compound  space group  system  functional  remark  result
(110) MoGeSi surface  I4mm  11.5 Å thick film  BLYP  -  density of states within about 0.2 eV of the Fermi energy 0.550 states/eV per atom
vacancy-ordered double perovskite Rb2WCl6  Fm-3m  (111) surface, 17.0 Å film  PBE  -  density of states within about 0.2 eV of the Fermi energy 1.223 states/eV per atom
(101) RuCuAl4 surface  P4/mmm  10.0 Å thick film  PBE  doubtful  density of states within about 0.2 eV of the Fermi energy 0.473 states/eV per atom
(11-20) TiW2CN2 surface  P-6m2  8.6 Å thick film  PBE  -  density of states within about 0.2 eV of the Fermi energy 0.525 states/eV per atom
(110) CsCl-type RuSi surface  -  10.2 Å thick film  PBE  -  density of states within about 0.2 eV of the Fermi energy 0.378 states/eV per atom
(110) CoAgAl2 surface  P4/mmm  6.0 Å thick film  PBEsol  -  density of states within about 0.2 eV of the Fermi energy 0.714 states/eV per atom; spin polarization near the Fermi level -21.77 %; highest spin magnetic moment among all atomic sites 0.391 μB
(110) Re2AlB2 surface  Cmmm  5.8 Å thick film  LDA  -  density of states within about 0.2 eV of the Fermi energy 0.777 states/eV per atom
(110) PtSn4 surface  Ccce  8.3 Å thick film  LDA  -  density of states within about 0.2 eV of the Fermi energy 0.455 states/eV per atom
NiCuAl2  P4/mmm  -  PBEsol  -  density of states within about 0.2 eV of the Fermi energy 0.225 states/eV per atom; mean Fermi velocity ⟨vF⟩ 8.790 10⁵ m/s
In3Te4  R-3m  sheet, 1-layer slab  PBE+D3  -  density of states within about 0.2 eV of the Fermi energy 0.195 states/eV per atom
(100) Ti2SeS surface  Imm2  9.9 Å thick film  rVV10  -  density of states within about 0.2 eV of the Fermi energy 0.817 states/eV per atom
fluorite-type PtAl2  Fm-3m  -  revPBE  -  density of states within about 0.2 eV of the Fermi energy 0.403 states/eV per atom; mean Fermi velocity ⟨vF⟩ 9.832 10⁵ m/s
TiSSe  P3m1  sheet, 1-layer slab  MS2  -  density of states within about 0.2 eV of the Fermi energy 0.200 states/eV per atom
(100) PdNiGe2 surface  Pmn2_1  7.1 Å thick film  MS2  -  density of states within about 0.2 eV of the Fermi energy 0.473 states/eV per atom
(11-20) Mg2Sb3 surface  P-3m1  4.8 Å thick film  PBE+D3(BJ)  -  density of states within about 0.2 eV of the Fermi energy 0.627 states/eV per atom
ZrVC2  R-3m  -  r2SCAN  -  density of states within about 0.2 eV of the Fermi energy 0.417 states/eV per atom; mean Fermi velocity ⟨vF⟩ 4.293 10⁵ m/s
Zr3RuW2Si3  Amm2  -  PBE  -  density of states within about 0.2 eV of the Fermi energy 0.561 states/eV per atom
(0001) hcp Sc surface  -  10.3 Å thick film  PBE  -  density of states within about 0.2 eV of the Fermi energy 2.736 states/eV per atom
Cu3Ni  Pm-3m  (111) surface, 6.1 Å film  AM05  doubtful  density of states within about 0.2 eV of the Fermi energy 0.444 states/eV per atom
TiIrSi2  Pmn21  -  r2SCAN  -  density of states within about 0.2 eV of the Fermi energy 0.464 states/eV per atom
(001) NaCl-type YBi surface  -  19.0 Å thick film  r²SCAN+rVV10  -  density of states within about 0.2 eV of the Fermi energy 0.087 states/eV per atom
(110) Cu2InAl3 surface  Fmm2  6.5 Å thick film  WC  doubtful  density of states within about 0.2 eV of the Fermi energy 0.301 states/eV per atom
(110) B2 PdCu surface  Pm-3m  12.8 Å thick film  PBE  doubtful  density of states within about 0.2 eV of the Fermi energy 0.731 states/eV per atom
CoCu2  -  (001) film, ~11 Å thick  r2SCAN  -  density of states within about 0.2 eV of the Fermi energy 0.726 states/eV per atom; spin polarization near the Fermi level -58.50 %; highest spin magnetic moment among all atomic sites 1.871 μB
PdTe2  -  (10-10) film, about 10 Å thick, with Se for the outermost Te  PBE  -  density of states within about 0.2 eV of the Fermi energy 0.315 states/eV per atom
corundum-type Ti2O3  R-3c  (0001) surface, 9.3 Å film  LDA  -  density of states within about 0.2 eV of the Fermi energy 1.012 states/eV per atom
(110) CsCl-type SiCo surface  Pm-3m  13.8 Å thick film  PBE  -  density of states within about 0.2 eV of the Fermi energy 0.604 states/eV per atom; spin polarization near the Fermi level -19.29 %; highest spin magnetic moment among all atomic sites 0.676 μB
(10-10) MgZn2-type W2Ni3Si surface  -  4.1 Å thick film  r2SCAN  -  density of states within about 0.2 eV of the Fermi energy 1.221 states/eV per atom
TiMoN2  P-6m2  (11-20) surface, 7.2 Å film  r²SCAN+rVV10  -  density of states within about 0.2 eV of the Fermi energy 0.652 states/eV per atom
(11-20) Zr2CS MAX phase surface  -  5.1 Å thick film  LDA  -  density of states within about 0.2 eV of the Fermi energy 0.477 states/eV per atom
1T-TaS2  -  -  PBE+D3(BJ)  -  density of states within about 0.2 eV of the Fermi energy 0.462 states/eV per atom; mean Fermi velocity ⟨vF⟩ 5.633 10⁵ m/s
(100) LuNi2B2C surface  I4/mmm  7.0 Å thick film  PBEsol  -  density of states within about 0.2 eV of the Fermi energy 0.524 states/eV per atom